DFT results

We ran r²SCAN on TiNb2C3 [C2/m] and found that its interband imaginary permittivity ε″ at 3 eV is 12 and its interband imaginary permittivity ε″ at 5 eV is 11.
When NaHg6F12 [R-3] is calculated with r²SCAN, the interband imaginary permittivity ε″ at 3 eV is 0.05 and the interband imaginary permittivity ε″ at 5 eV is 1.4.
We ran r²SCAN on ScRh5Ga4 [P4/mmm] and found that its interband imaginary permittivity ε″ at 3 eV is 14 and its interband imaginary permittivity ε″ at 5 eV is 9.1.
We ran r²SCAN on cubic Ag2 Al1 Mg1 [Fm3̄m] and found that its interband imaginary permittivity ε″ at 0.5 eV is 18, its interband imaginary permittivity ε″ at 0.75 eV is 10, its interband imaginary permittivity ε″ at 1 eV is 5.5, its interband imaginary permittivity ε″ at 1.25 eV is 3.6, its interband imaginary permittivity ε″ at 1.5 eV is 4.5 and its interband imaginary permittivity ε″ at 2 eV is 30.
We ran r2SCAN+rVV10 on orthorhombic Ba1 Bi2 Ir1 [Cmcm] and found that its interband imaginary permittivity ε″ at 0.5 eV is 38, its interband imaginary permittivity ε″ at 0.75 eV is 28, its interband imaginary permittivity ε″ at 1 eV is 25, its interband imaginary permittivity ε″ at 1.25 eV is 22, its interband imaginary permittivity ε″ at 1.5 eV is 19 and its interband imaginary permittivity ε″ at 2 eV is 15.
We ran r²SCAN on tetragonal Ag1 In2 Y1 [P4/mmm] and found that its interband imaginary permittivity ε″ at 0.5 eV is 33, its interband imaginary permittivity ε″ at 0.75 eV is 32, its interband imaginary permittivity ε″ at 1 eV is 25, its interband imaginary permittivity ε″ at 1.25 eV is 21, its interband imaginary permittivity ε″ at 1.5 eV is 23 and its interband imaginary permittivity ε″ at 2 eV is 23.
We ran r²SCAN on orthorhombic Co1 Dy1 Si1 [Pnma] and found that its interband imaginary permittivity ε″ at 0.5 eV is 40, its interband imaginary permittivity ε″ at 0.75 eV is 30, its interband imaginary permittivity ε″ at 1 eV is 28, its interband imaginary permittivity ε″ at 1.25 eV is 25, its interband imaginary permittivity ε″ at 1.5 eV is 20 and its interband imaginary permittivity ε″ at 2 eV is 16.
We ran r²SCAN on orthorhombic In2 Pd1 Pt8 [Immm] and found that its interband imaginary permittivity ε″ at 0.5 eV is 134, its interband imaginary permittivity ε″ at 0.75 eV is 71, its interband imaginary permittivity ε″ at 1 eV is 51, its interband imaginary permittivity ε″ at 1.25 eV is 37, its interband imaginary permittivity ε″ at 1.5 eV is 29 and its interband imaginary permittivity ε″ at 2 eV is 22.